O-site vacancy at the (010)-plane 180° domain wall in Pca2₁ orthorhombic Hf0.5Zr0.5O2, no sign change of the tetragonal order parameter at the wall, polar sheets in register, layer-by-layer cation order along c, charge 0 defect at (x, y, z) = (0.25, 0.25, 0.25) of the nonpolar parent cell, 4-fold O site, one every 53 Å² of wall, O remains in its metal tetrahedron during wall migration by r²SCAN on r²SCAN+rVV10 geometries (remark: not checked against measurements) => migration barrier for the domain-wall step through the defect, easier direction 0.110 eV, energy barrier for the domain wall to step through the defect in the harder direction 0.203 eV, E_a for domain-wall motion past the defect (overall, easy direction) 0.219 eV, overall activation energy for the domain wall to cross the defect, harder direction 0.244 eV, intrinsic domain-wall motion barrier (no defect) for the same wall area 0.158 eV
Ca-for-Li substitution at a (11-20)-plane 180° domain wall in the R3c phase of LiNbO3, Y-type wall, q = +1, defect at (0.25, 0.25, 0.25) in the rhombohedral cell of the paraelectric parent, 82 Å² of wall per defect by r²SCAN+rVV10 (remark: not checked against measurements; uncorrected for its images' field, which can attract the wall) => migration barrier for the domain-wall step through the defect, easier direction 0.121 eV, energy barrier for the domain wall to step through the defect in the harder direction 0.163 eV, E_a for domain-wall motion past the defect (overall, easy direction) 0.249 eV, overall activation energy for the domain wall to cross the defect, harder direction 0.249 eV
Li-for-Zn substitution at the (11-20) 180° domain wall of wurtzite-structure ZnO, armchair IDB, q = -1, 1 defect per 116 Å² of wall, rigid planar wall motion by r²SCAN on r²SCAN+rVV10 geometries (remark: not checked against measurements; uncorrected for its images' field, which can attract the wall) => migration barrier for the domain-wall step through the defect, easier direction 0.937 eV, energy barrier for the domain wall to step through the defect in the harder direction 0.937 eV, E_a for domain-wall motion past the defect (overall, easy direction) 0.988 eV, overall activation energy for the domain wall to cross the defect, harder direction 0.988 eV
O-site vacancy at the (100)-plane 180° domain wall in Pca2₁ orthorhombic HfO2, with the tetragonal pattern reversed and the polar layers in register, charge 0, defect at (0.25, 0.25, 0.25) of the non-polar parent's cell, 4-fold O site, one defect per 51 Å² of wall, wall moving with oxygen crossing the cation plane by r²SCAN on r²SCAN+rVV10 geometries (remark: not checked against measurements) => migration barrier for the domain-wall step through the defect, easier direction 0.066 eV, energy barrier for the domain wall to step through the defect in the harder direction 0.225 eV, E_a for domain-wall motion past the defect (overall, easy direction) 0.225 eV, overall activation energy for the domain wall to cross the defect, harder direction 0.225 eV, intrinsic domain-wall motion barrier (no defect) for the same wall area 0.090 eV
Y in place of Hf at the 180° domain wall on (100) in polar orthorhombic (Pca21) Hf0.5Zr0.5O2, with the tetragonal pattern reversed and the polar layers in register, cations ordered in planes that alternate along c, charge -1, defect at (0, 0, 0) of the non-polar parent's cell, one defect per 51 Å² of wall, wall moving with oxygen crossing the cation plane by r²SCAN on r²SCAN+rVV10 geometries (remark: not checked against measurements; uncorrected for its images' field, which can attract the wall) => migration barrier for the domain-wall step through the defect, easier direction 0.020 eV, energy barrier for the domain wall to step through the defect in the harder direction 0.180 eV, E_a for domain-wall motion past the defect (overall, easy direction) 0.251 eV, overall activation energy for the domain wall to cross the defect, harder direction 0.252 eV
Nd-for-Al substitution at the (10-10) 180° domain wall of wurtzite-structure AlN, zigzag IDB*, defect charge 0 e, 1 defect/93 Å² of domain wall, wall constrained to stay flat while moving by HSE06 on r²SCAN+rVV10 geometries (remark: not checked against measurements) => migration barrier for the domain-wall step through the defect, easier direction 3.362 eV, energy barrier for the domain wall to step through the defect in the harder direction 3.437 eV, E_a for domain-wall motion past the defect (overall, easy direction) 3.470 eV, overall activation energy for the domain wall to cross the defect, harder direction 3.511 eV, intrinsic domain-wall motion barrier (no defect) for the same wall area 3.071 eV
Ti dopant on the Hf site at the 180° (010) domain wall in orthorhombic Pca2_1 Hf0.5Zr0.5O2, sign change of the tetragonal order parameter at a locally Pbca wall, polar sheets in register, layer-by-layer cation order along c, charge 0 defect at (x, y, z) = (0, 0, 0) of the nonpolar parent cell, one every 53 Å² of wall, O crosses the metal plane during wall migration by r²SCAN+rVV10 (remark: not checked against measurements) => migration barrier for the domain-wall step through the defect, easier direction 0.653 eV, energy barrier for the domain wall to step through the defect in the harder direction 0.661 eV, E_a for domain-wall motion past the defect (overall, easy direction) 0.789 eV, overall activation energy for the domain wall to cross the defect, harder direction 0.790 eV, intrinsic domain-wall motion barrier (no defect) for the same wall area 0.743 eV
Ba-for-Al substitution at the (10-10) 180° domain wall of wurtzite-structure AlN, zigzag IDB*, defect charge -1 e, 1 defect/93 Å² of domain wall, wall constrained to stay flat while moving by r²SCAN+rVV10 (remark: not checked against measurements; uncorrected for its images' field, which can attract the wall) => migration barrier for the domain-wall step through the defect, easier direction 3.919 eV, energy barrier for the domain wall to step through the defect in the harder direction 4.021 eV, E_a for domain-wall motion past the defect (overall, easy direction) 4.178 eV, overall activation energy for the domain wall to cross the defect, harder direction 4.294 eV
Mg-for-Al substitution at the (10-10) 180° domain wall of wurtzite-structure AlN, zigzag wall with the IDB* structure, biaxial strain ⊥ c = +4%, q = -1, wall area 94 Å²/defect, wall planarity enforced during motion by r²SCAN on r²SCAN+rVV10 geometries (remark: not checked against measurements; uncorrected for its images' field, which can attract the wall) => migration barrier for the domain-wall step through the defect, easier direction 1.895 eV, energy barrier for the domain wall to step through the defect in the harder direction 2.102 eV, E_a for domain-wall motion past the defect (overall, easy direction) 2.184 eV, overall activation energy for the domain wall to cross the defect, harder direction 2.194 eV